First-principles data

- BaSc₂F₈ (No. 12): r²SCAN magnitude of CQ(Sc) 6.81 MHz, highest NQR transition frequency for Sc 1.42 MHz
- Ni₅Pt₃ (No. 123): r²SCAN G 94.1 GPa, Young's modulus E 248 GPa, Poisson's ratio (μ) 0.32, volumetric mass density 14.6 g/cm³, bulk modulus 226 GPa, universal elastic anisotropy index 1.0
- BaMg₂Au₄Al (No. 166): r²SCAN E_f -0.59 eV atom⁻¹
- Ca₃HfTa₃N₈ (No. 166): r²SCAN first-neighbor distance r(Ta–N) 2.12 Å, first-neighbor distance r(Hf–N) 2.17 Å, first-neighbor distance r(Ca–N) 2.43 Å
- Pd₈Se₂S (No. 12): r²SCAN Pd 4d projected DOS at the Fermi level (states/eV per Pd atom) 0.43, Se 4p projected DOS at the Fermi level (states/eV per Se atom) 0.46, S 3p projected DOS at the Fermi level (states/eV per S atom) 0.57
- La₂Pd₅Pt (No. 55): r²SCAN small-sphere absorption in water over the 400–700 nm range 8.7 μm²/μm³, small-sphere absorption in water over the 700–1350 nm range 6.2 μm²/μm³
- tetragonal zinc difluoride: r²SCAN hole effective mass in the ab plane 2.4 mₑ, hole mass parallel to the c-axis 4.2 mₑ
- PbTiV2O8 (Cc): r²SCAN distance to the convex hull 0.0 meV per atom, cohesive energy Ec 5.87 eV atom⁻¹, volumetric mass density 4.61 g/cm³, ΔHf (incl. SOC) -2.538 eV atom⁻¹
- Li₃Tl₃CdCl₈ (No. 166): r²SCAN+rVV10 density of states effective mass for electrons 0.43 mₑ, Nc at 300 K 7.1e+18 cm^-3, energy difference between the first and second conduction bands 1.13 eV, mh* 0.92 mₑ, m*_DOS,h 1.6 mₑ, 300 K effective density of valence-band states NV 4.9e+19 cm^-3
- C₅H₇N₂O₃PZn (No. 14): r²SCAN with spin–orbit coupling valence-band spin-splitting energy 0.00 meV, valence-band spin-splitting coefficient α 0.00 eV Å, conduction-band spin splitting 0.00 meV, SOC-induced spin-splitting parameter α (conduction band) 0.00 eV Å
- Cu5Ge (Cmmm): r²SCAN E_f 0.02 eV atom⁻¹
- RbK2AuO2 (Pnnm): r²SCAN elastic tensor component C44 16.2 GPa, elastic tensor component C55 13.7 GPa, elastic tensor component C66 28.6 GPa
- lanthanum chromate(V) (No. 141): r²SCAN+U principal EFG component Vzz at the La site -0.34 ×10²¹ V/m², La quadrupolar asymmetry parameter ηQ 0.00, magnitude of CQ(La) 1.68 MHz, highest NQR transition frequency for La 0.359 MHz, principal EFG component Vzz at the Cr site 5.60 ×10²¹ V/m², Cr quadrupolar asymmetry parameter ηQ 0.00
- CeSeCl (No. 14): r²SCAN+rVV10 μ0M 0.13 T
- Sr₂NbVO₆ (No. 87): r²SCAN+U maximum spin moment within an atomic sphere 1.44 μ_B
- PbSmCuSe3 (Cmcm): r²SCAN+rVV10 E_f -1.19 eV atom⁻¹
- Ta₂MoSe₄S₂ (No. 156): r²SCAN+rVV10 V/N 21.5 Å³/atom
- Nb₂Co₃Ga (No. 194): r²SCAN G 81.4 GPa, Young's modulus E 213 GPa, Poisson's ratio (μ) 0.31, volumetric mass density 8.72 g/cm³, bulk modulus 188 GPa, universal elastic anisotropy index 0.24
- Rb2YNpO6 (Fm-3m): r²SCAN shifted to the HSE06 gap with spin–orbit coupling RI (long-wavelength limit) 2.03, ion-clamped dielectric constant 4.13, refractive index at 589 nm 2.11, photon energy at which the direct absorption coefficient reaches 1 μm⁻¹ 2.79 eV, calculated blueshift of the absorption onset from the bandgap 0.06 eV, photon energy at which the direct absorption coefficient reaches 10 μm⁻¹ 3.99 eV
- Rh₂AgSn₂ (No. 127): r²SCAN Sn 5p PDOS per atom integrated over occupied states 2.7, occupied Sn 5p band center relative to the Fermi level -4.11 eV
- antiperovskite Fe₃CuN: r²SCAN Fe magnetic moment 2.51 μ_B, Cu magnetic moment 0.07 μ_B, N magnetic moment 0.04 μ_B
- Zr₃Zn₁₁ (No. 71): r²SCAN reflectance at a wavelength of 450 nm 43 %, reflectance at a wavelength of 550 nm 48 %, reflectance at a wavelength of 633 nm 53 %, reflectance at a wavelength of 650 nm 54 %
- Ba₂Mn₂Bi₂O (No. 194): r²SCAN+rVV10 principal EFG component Vzz at the Mn site -4.81 ×10²¹ V/m², Mn quadrupolar asymmetry parameter ηQ 0.02, magnitude of CQ(Mn) 38.4 MHz, highest NQR transition frequency for Mn 11.5 MHz, principal EFG component Vzz at the Bi site -18.9 ×10²¹ V/m², Bi quadrupolar asymmetry parameter ηQ 0.01
- BaCuTe₂Se₄ (No. 121): r²SCAN+rVV10 ρλ along the worst axis 126 ×10⁻¹⁶ Ω m²